DFT results

Within hybrid DFT (HSE06), Mg₃CaTe₄ [P-43m, no. 215] (remark: doubtful: it includes the strain energy of another functional's geometry) is found to have an energy of mixing from MgTe and CaTe in the F-43m structure of 22.35 meV/atom.

MgCaTe₂ [P-4m2, no. 115] was studied in hybrid DFT (HSE06) (remark: doubtful: it includes the strain energy of another functional's geometry), where its energy of mixing from MgTe and CaTe in the F-43m structure equals 25.58 meV/atom.